{"formula": "InScY2N4", "sg": "Pmm2", "case": "In_i^{0} defect, 32-atom supercell, elemental reference states", "xc": "vdW-DF3-opt2", "remark": "doubtful: it includes the strain energy of another functional's geometry", "defect formation energy [eV]": 8.51}
{"formula": "In5Ga2P4As3", "sg": "Cm", "case": "neutral As vacancy (next to 1 Ga and 3 In), 42-atom cell, from the pure elements", "xc": "PBEsol", "remark": "doubtful", "defect formation energy [eV]": 2.26}
{"formula": "Cu4CaSi3", "sg": "P4/mmm", "case": "Va_Cu^{0} defect, 32-atom supercell, elemental reference states", "xc": "HSE06", "remark": "doubtful: it includes the strain energy of another functional's geometry", "defect formation energy [eV]": 1.43}
{"formula": "Al2Y3", "sg": "P4/mbm", "case": "Al_Y^{0} defect (6-fold site), Y-rich environment, 30 atoms per supercell", "xc": "rev-vdW-DF2", "remark": "doubtful: it includes the strain energy of another functional's geometry", "defect formation energy [eV]": 2.18}